DFT-r2SCAN run on Na3PuO4 in Fmmm, no. 69 finished: highest spin magnetic moment among all atomic sites = 3.432 Bohr magnetons
DFT-PBEsol run on Mn3Fe4 in R3m, no. 160 (remark: not the ground state; doubtful) finished: highest spin magnetic moment among all atomic sites = 0.826 Bohr magnetons